| Compound | Space group | Method | Result |
|---|---|---|---|
| orthorhombic Cd2MgS3 | #36 | DFT-PBEsol | mean atomic volume 23.9 Å^3/atom |
| cubic PdYBa2O6 | #225 | rev-vdW-DF2 | calculated bandgap 0.00 eV |